Simulation summary

Compound & Method & Remark & Result \\
\hline
gas-phase reaction CH2CCHNH2 → CHCCHNH2 + H & CCSD(T)//PBE0-D3(BJ) & not checked against measurements & 298 K enthalpy of reaction 356.5 kJ/mol \\
reaction of Ta(CH3)3Cl2 with HCl to form Ta(CH3)2Cl3 and CH4 in the gas phase & PBE0-D3(BJ)//ωB97X-D3(BJ) & the same calculation in ωB97M-V missed its lab check on transition metals' reaction enthalpies & H(products) − H(reactants) at 298 K -155.4 kJ/mol \\
MoCl5 + Al(N(CH3)2)3 → Mo(N(CH3)2)Cl4 + Al(N(CH3)2)2Cl (ligand exchange, gas phase) & ωB97M-V//ωB97X-D3(BJ) & not checked against measurements & H(products) − H(reactants) at 298 K -124.3 kJ/mol; free enthalpy of reaction ΔrG at 100 °C and 1 bar -134.4 kJ/mol; free enthalpy of reaction ΔrG at 200 °C and 1 bar -136.5 kJ/mol; free enthalpy of reaction ΔrG at 300 °C and 1 bar -138.5 kJ/mol; free enthalpy of reaction ΔrG at 400 °C and 1 bar -140.5 kJ/mol \\
gas-phase reaction of RhH(CO)3 with PH3 giving the oxidative-addition product RhH2(PH2)(CO)3 & r²SCAN-D4//ωB97X-D3(BJ) & the same calculation in ωB97M-V missed its lab check on transition metals' reaction enthalpies & H(products) − H(reactants) at 298 K -30.0 kJ/mol \\